amorphous oxide of Ga and Zn in the atomic ratio 1:1, Zn atom (neighbours O at 1.90, 1.91 and 1.94 Å; nearest metal Zn at 2.83 Å), defect-free, quenched sample 5 by HSE06 ΔSCF on r2SCAN geometries (remark: not checked against measurements; a learned potential made the glass) → Zn 2p BE shift vs. mean Zn BE of the defect-free film 0.73 eV
amorphous oxide of Ga and Zn in the atomic ratio 1:2, Zn atom (with a share of the trapped electrons; neighbours O at 1.95, 1.97 and 2.07 Å; nearest metal Zn at 2.48 Å; 1.73 Å from the defect) at an O vacancy (charge 0; the missing O was bonded to 4 Zn; nearest metals Zn at 1.4 Å, Zn at 1.4 Å, Zn at 1.7 Å, Zn at 3.1 Å and Zn at 3.4 Å) by HSE06 ΔSCF on r2SCAN geometries (remark: not checked against measurements; a learned potential made the glass) → Zn 2p BE shift vs. mean Zn BE of the defect-free film -0.08 eV
amorphous oxide of In and Zn in the atomic ratio 2:1, Zn atom (with a share of the trapped electrons; neighbours O at 1.95, 1.99 and 2.13 Å; nearest metal In at 2.60 Å; 3.48 Å from the defect) at interstitial H (charge -1; as a hydroxyl; nearest metals Zn at 2.4 Å, In at 2.8 Å, In at 2.9 Å, In at 3.0 Å and In at 3.1 Å) by LAK ΔSCF on r2SCAN geometries (remark: not checked against measurements; a learned potential made the glass; metals trap two of the electrons, and in HSE06 such forms are almost never as stable as charge +1; without the cell's charged background, about 0.2 eV higher per unit of positive charge) → Zn 2p BE shift vs. mean Zn BE of the defect-free film 0.26 eV
amorphous Ga-Zn oxide (Ga:Zn = 1:5), Zn atom (neighbours O at 1.90, 1.95 and 2.09 Å; H at 1.64 Å; nearest metal Zn at 2.92 Å; 1.64 Å from the defect) at an O vacancy holding one H (charge +1; as H on metal; the missing O was bonded to 5 Zn; nearest metals Zn at 1.9 Å, Zn at 2.3 Å, Zn at 2.3 Å, Zn at 2.4 Å and Zn at 2.7 Å) by LAK ΔSCF on r2SCAN geometries (remark: not checked against measurements; a learned potential made the glass; without the cell's charged background, about 0.2 eV higher per unit of positive charge) → Zn 2p BE shift vs. mean Zn BE of the defect-free film 0.12 eV
amorphous oxide of In and Zn in the atomic ratio 1:2, metal with a share of the trapped electrons at an O vacancy (charge 0) by HSE06 ΔSCF on r2SCAN geometries (remark: not checked against measurements; a learned potential made the glass; some sites may ionize in a larger cell; some sites aren't minima in HSE06; some sites include a lasting rearrangement of the glass) → average Zn 2p binding energy shift of the 19 Zn atoms coordinated by 3 O, with respect to the Zn average in the defect-free film 0.01 eV
non-crystalline In–Ga–Zn oxide with [In]:[Ga]:[Zn] = 1:2:1, nearest metal to an H on metal at an O vacancy holding one H (charge -1; with two electrons trapped on metals) by HSE06 ΔSCF on r2SCAN geometries (remark: not checked against measurements; a learned potential made the glass; without the cell's charged background, about 0.2 eV higher per unit of positive charge; some sites may ionize in a larger cell; some sites include a lasting rearrangement of the glass; most sites are probably less stable than at charge +1) → ΔE_B(Zn 2p) relative to the Zn average in the defect-free film (mean of 9 sites where the atom is Zn) 0.10 eV, Zn 2p binding energy minus its mean value in the defect-free film (minimum over 9 Zn sites) -0.48 eV, XPS binding-energy shift of Zn 2p from the zinc average in the defect-free film (highest value among 9 sites where the probed atom is Zn) 0.37 eV, site-averaged zinc 2p core-electron binding energy shift (ΔCEBE) for the 5 sites bonded to 3 oxygen and 1 hydrogen atoms, relative to the zinc mean in the defect-free film 0.17 eV, site-averaged zinc 2p core-electron binding energy shift (ΔCEBE) for the 4 sites bonded to 4 oxygen and 1 hydrogen atoms, relative to the zinc mean in the defect-free film 0.01 eV
amorphous In-Ga-Zn oxide (In:Ga:Zn = 1:1:2), nearest metal to an H on metal at an O vacancy holding two H (charge +2) by HSE06 ΔSCF on r2SCAN geometries (remark: not checked against measurements; a learned potential made the glass; without the cell's charged background, about 0.2 eV higher per unit of positive charge; some sites include a lasting rearrangement of the glass) → ΔE_B(Zn 2p) relative to the Zn average in the defect-free film (mean of 6 sites where the atom is Zn) 0.43 eV, Zn 2p binding energy minus its mean value in the defect-free film (minimum over 6 Zn sites) 0.02 eV, XPS binding-energy shift of Zn 2p from the zinc average in the defect-free film (highest value among 6 sites where the probed atom is Zn) 0.63 eV
amorphous In-Zn oxide (In:Zn = 1:3), Zn atom (neighbours O at 1.96, 1.96, 1.97 and 2.04 Å; nearest metal Zn at 3.00 Å), defect-free, quenched sample 6 by LAK ΔSCF on r2SCAN geometries (remark: not checked against measurements; a learned potential made the glass) → Zn 2p BE shift vs. mean Zn BE of the defect-free film -0.22 eV
non-crystalline In–Ga–Zn oxide with [In]:[Ga]:[Zn] = 2:1:3, Zn atom (neighbours O at 1.92, 1.98 and 2.01 Å; H at 1.75 Å; nearest metal Zn at 2.68 Å; 1.75 Å from the defect) at an O vacancy holding one H (charge -1; as H on metal; the missing O was bonded to 1 In and 3 Zn; nearest metals Zn at 2.0 Å, Zn at 2.2 Å, In at 2.2 Å, Zn at 2.4 Å and Zn at 3.2 Å) by r2SCAN ΔSCF (remark: not checked against measurements; a learned potential made the glass; it may ionize in a larger cell; metals trap two of the electrons, and in HSE06 such forms are almost never as stable as charge +1; without the cell's charged background, about 0.2 eV higher per unit of positive charge) → Zn 2p BE shift vs. mean Zn BE of the defect-free film 0.01 eV
amorphous In-Ga-Zn oxide (In:Ga:Zn = 1:1:4), Zn atom (neighbours O at 1.95, 1.96 and 2.00 Å; H at 1.58 Å; nearest metal Zn at 2.81 Å; 1.58 Å from the defect) at an O vacancy with one H 4.2 Å away (charge -1; as H on metal; the missing O was bonded to 4 Zn; the metals nearest to the vacant site are Zn at 1.5 Å, Zn at 1.7 Å, In at 2.1 Å, Zn at 2.7 Å and Zn at 3.3 Å) by r2SCAN ΔSCF (remark: not checked against measurements; a learned potential made the glass; it may ionize in a larger cell; metals trap two of the electrons, and in HSE06 such forms are almost never as stable as charge +1; without the cell's charged background, about 0.2 eV higher per unit of positive charge) → Zn 2p BE shift vs. mean Zn BE of the defect-free film -0.12 eV
amorphous oxide of In and Zn in the atomic ratio 1:1, Zn atom (neighbours O at 1.93, 1.97 and 2.06 Å; H at 1.70 Å; nearest metal Zn at 2.79 Å; 1.7 Å from the defect) at an O vacancy holding two H (charge +2; as one H on metal and a hydroxyl; the missing O was bonded to 2 In and 2 Zn; nearest metals Zn at 1.9 Å, In at 2.1 Å, Zn at 2.6 Å, In at 3.0 Å and In at 3.6 Å) by r2SCAN ΔSCF (remark: not checked against measurements; a learned potential made the glass; without the cell's charged background, about 0.2 eV higher per unit of positive charge) → Zn 2p BE shift vs. mean Zn BE of the defect-free film 0.20 eV
non-crystalline In–Ga–Zn oxide with [In]:[Ga]:[Zn] = 5:1:6, Zn atom (neighbours O at 1.96, 2.03 and 2.03 Å; H at 1.68 Å; nearest metal Zn at 2.87 Å; 1.68 Å from the defect) at two interstitial H from a split H2 (charge 0; as one H on metal and a hydroxyl; the metals nearest to either H are Zn at 1.7 Å, Zn at 1.8 Å, In at 2.7 Å, Zn at 2.7 Å and Zn at 2.7 Å) by r2SCAN ΔSCF (remark: not checked against measurements; a learned potential made the glass) → Zn 2p BE shift vs. mean Zn BE of the defect-free film 0.23 eV